First-principles data

SiCl4 adsorbed on bare tetragonal SrTiO3(001), SrO-ended, coverage 0.83 per nm², intact by r²SCAN+rVV10 (remark: the real surface's reconstruction is left out; a bond of the surface opens) => shortest interfacial Cl-Sr bond, adsorbate Cl to substrate Sr 2.97 angstrom, shortest interfacial Si-O bond, adsorbate Si to substrate O 1.60 angstrom, maximum change in Si–Cl bond length upon adsorption 0.192 angstrom
free-standing (112)-oriented anatase TiO2 film (I41/amd, 6 cation layers thick), with 1 NH3 taken up on each face per 29 Å² cell by r²SCAN+rVV10 (remark: not checked against measurements) => mean metal–ligand bond distance ⟨d⟩ in metal layer 1 numbered from the surface and averaged over the two faces 1.900 angstrom, mean metal–ligand bond distance ⟨d⟩ in metal layer 2 numbered from the surface and averaged over the two faces 1.939 angstrom, mean metal–ligand bond distance ⟨d⟩ in metal layer 3 numbered from the surface and averaged over the two faces 1.944 angstrom
Ta2N [P-31m], Li_Ta center by optB86b-vdW on r²SCAN geometries (remark: not checked against measurements) => E_sol(Li), μ_Li = E_bulk(Li), μ_Ta = E_bulk(Ta) 0.96 eV
reaction Sc(Me-amd)Cp2* → Sc(cyclo[CCHCHCHCH])(Me-amd)(Cp)* + H* on Al/Sc-terminated Al3Sc(111), Me-amd: N,N'-dimethylacetamidinate by RPBE//rev-vdW-DF2 (remark: this method puts whole depositions too far uphill) => reaction energy at infinite separation of the adsorbed species -0.13 eV
a shorted capacitor of wurtzite Al0.75Y0.25N (0001) between Si-ended CoSi2(111) electrodes, 8 cation planes thick, ordered alloy with zigzag chains of the rarer cation, fluorite-type CoSi2 strained to fit the film, abrupt single-domain model by LDA on r²SCAN+rVV10 geometries (remark: the same calculation in r2SCAN+rVV10 missed its lab check; an electrode reconstructed; includes any change in the interface's bonding) => change in electron Schottky barrier height on polarization reversal (P away from minus toward the electrode) -0.49 eV
bare NiAl(110) surface, surface Ni atom (bonded to 6 Al and 3 Ni, and to N of the adsorbate; level with the adsorbate-free surface's top heavy atom) beside reacted N2O (split into N2 (on Ni) and O (on Al and Ni)), coverage 1.08 per nm² by r²SCAN on r²SCAN+rVV10 geometries (remark: other products may be lower) => ground-state Bader charge of Ni -1.07 e, atoms-in-molecules (AIM) charge on Ni with the core vacancy present and its charge counted -0.43 e
aqueous conversion of [Ni(NH3)3(H2O)3]²⁺ (octahedral, triplet) to [Ni(NH3)3(H2O)2]²⁺ (square pyramidal, triplet), balanced by liquid water by PBE0-D3(BJ)/SMD//B3LYP-D4 with no outer waters (remark: not checked against measurements) => standard Gibbs energy change at 25 °C 17.6 kJ mol⁻¹
amorphous SiO2 with 4.1 OH/nm², reaction O-H* + Mo(C6H6)2 → O-Mo(C6H6)(C6H6·H)* at a full inhibitor layer of (dimethylamino)trimethylsilane (bound by SiMe3(NMe2) + H* → SiC3H9* + C2H7N; 2.8 per nm²), 1.45 nm² cell by optB88-vdW//r²SCAN+rVV10 (remark: not checked against measurements; a spectator ligand has slipped on or left its metal; one patch of a glass that a learned potential made; the slab has a lower form) => energy barrier with respect to the adsorbed state 3.38 eV
organosilicate glass (SiCOH) with CH3/Si = 2/3 (Si27C18O45H54 model), reaction Si-CH3 + NH3 → Si-NH2 + CH4 of one molecule with one Si-CH3 bond, at one 1.83 Å bond picked for a low transition state, with the attacked Si bonded to 3 O and 1 C, and the leaving C to 3 H and 1 Si at angles of 110°, 110° and 113° to the bond by PBE0-D3(BJ) on r²SCAN+rVV10 geometries (remark: barely checked against measurements; the glass is a bond-switching model; probably about 0.2 eV too low, to judge by coupled cluster on molecules) => relative TS energy ΔE_TS (w.r.t. the gas-phase reactant and guest-free glass) 1.87 eV, energy barrier relative to the most stable pre-reaction complex at the bond 1.52 eV
HfO2 (polar orthorhombic Pca2₁) doped with Ca on 3.12% of the cation sublattice and charge-balanced by vacancies on 1.56% of O sites, stress-free, one quasi-random Hf31CaO63 cell by r²SCAN+rVV10 => average transverse effective charge Z*_T of Ca 2.55 e, average transverse effective charge Z*_T of Hf 5.17 e, average transverse effective charge Z*_T of O -2.58 e
BF3 adsorbed on fluorinated wurtzite ZnO(10-10), with 11.9 F per nm², coverage 0.75 per nm², intact by RPBE-D3//r²SCAN+rVV10 (remark: not checked against measurements; the surface is metastable, as it has a lower form) => adsorption energy E_ads (negative = exothermic) -0.44 eV
the aqueous half-reaction [Ni(OH)(H2O)5]²⁺ + H⁺ + e⁻ ⇌ [Ni(H2O)6]²⁺ by r²SCAN-D4/SMD//B3LYP-D4 with no outer waters (remark: the same calculation in ωB97M-V/SMD missed its lab check; the method's mean absolute error on like measurements is 0.26 V; a ligand is largely a radical, so the oxidation state is only formal) => standard reduction potential E° versus the standard hydrogen electrode 2.30 V
cubic ZnSe, Si_i center, with the pure elements as reservoirs by r²SCAN with HSE06 band edges (remark: a lower state may be missing; not checked against measurements) => formation energy with the Fermi level at midgap 3.93 eV, stable charge state q at midgap E_F 2 e
polar Pca2₁ ZrO2 with anion-site N at 3.12% and charge-compensating O vacancies at 1.56% of the O sites, (111) film at -2% biaxial strain, Zr32O61N2 cell, single domain, axis 1 the long one and 3 along the polarization as counted from fluorite by DFT-PBEsol (remark: not checked against measurements) => clamped-film piezoelectric coefficient d33,f along the film normal -3.20 pm/V
MnP-type NiSi [Pnma], S_Si center by DFT-PBEsol (remark: not checked against measurements) => minimum principal component of the elastic dipole tensor (positive = expansive) 0.9 eV, intermediate principal elastic dipole component (sign convention: positive = expansive) 1.7 eV, largest eigenvalue of the defect force-dipole tensor (positive when the defect expands the lattice) 2.1 eV
Si-substituted Hf0.5Zr0.5O2 with the tetragonal P42/nmc structure and an Si cation fraction of 3.12%, stress-free, one quasi-random Zr16Hf15SiO64 cell by DFT-PBEsol (remark: the same calculation in r2SCAN+rVV10 missed its lab check; functionals disagree widely) => one third of the trace of the static dielectric tensor at fixed strain 52.1, lowest principal static κ at fixed strain 21.0, intermediate principal value of the clamped static dielectric tensor 66.5, highest principal static relative permittivity at constant strain 68.9